1. In7AsSb6 (I-4m2, #119): PET-OMAD-S (machine-learned potential) lowest ω_opt(Γ) (< 0 if imaginary) 28.81 1/cm
2. La5Sn4 (C2/m): DFT (PBEsol) lowest ω_opt(Γ) (< 0 if imaginary) 33.24 1/cm
3. tin zinc oxide SnZn4O5 (Immm, #71): MACE-MPA-0 (machine-learned potential) lowest ω_opt(Γ) (< 0 if imaginary) -226.7 1/cm
4. magnesium niobium oxide Mg4Nb2O9 (P6_3/m, #176): SevenNet-l3i5 (machine-learned potential) lowest ω_opt(Γ) (< 0 if imaginary) -131.4 1/cm